1. ReB(21-30) surface in P-6m2, No. 187: DFT (r2SCAN) surface formation energy 3.56 J/m2
2. Zn$_2$ZrTiN$_4$(01-13) surface in P3m1, No. 156: DFT-PBEsol (remark: may be polar) surface formation energy 1.28 J/m2
3. Tb$_2$CoGeO$_6$(112) surface in P2$_1$/c, No. 14: r2SCAN+rVV10 surface formation energy 1.64 J/m2
4. Ba$_2$SrOs$_3$Ir$_3$B$_6$(103) surface in F222, No. 22: DFT (r2SCAN) surface formation energy 1.44 J/m2
5. Mg$_2$Nb$_2$Ag$_5$In(111) surface in P4mm, No. 99: DFT-PBEsol surface formation energy 1.26 J/m2
6. BaMg4SnSb2 in R-3m, (10-14) surface: DFT (r2SCAN) surface formation energy 0.44 J/m2
7. BaV$_2$O$_6$(021) surface in Pbam, No. 55: r2SCAN+rVV10 surface formation energy 0.64 J/m2
8. KAgZn$_2$As$_2$Se$_6$(010) surface in I222, No. 23: DFT (r2SCAN) surface formation energy 0.37 J/m2
9. Ti$_2$V$_2$C$_3$(201) surface in Cmmm, No. 65: DFT (r2SCAN) surface formation energy 2.01 J/m2
10. Hf$_3$CoIr$_2$Bi$_3$(001) surface in Imm2, No. 44, ISPIN = 1: DFT (r2SCAN) (remark: may be polar) surface formation energy 1.71 J/m2
11. AlSb in Cm, (100) surface: r2SCAN+rVV10 (remark: may be polar) surface formation energy 0.63 J/m2
12. CsK$_8$Br(10-11) surface in P3m1, No. 156: r2SCAN+rVV10 surface formation energy 0.15 J/m2
13. ZrSn$_2$O$_6$(310) surface in Cmmm, No. 65: DFT (r2SCAN) surface formation energy 1.41 J/m2
14. GaTaO$_4$(210) surface in Pnc2, No. 30: DFT (r2SCAN) surface formation energy 1.82 J/m2
15. PrNdW$_2$N$_6$(01-12) surface in R3, No. 146: DFT (r2SCAN) (remark: may be polar) surface formation energy 1.76 J/m2
16. Cr$_4$C$_3$N(102) surface in Pmm2, No. 25, ISPIN = 1: DFT (r2SCAN) surface formation energy 3.57 J/m2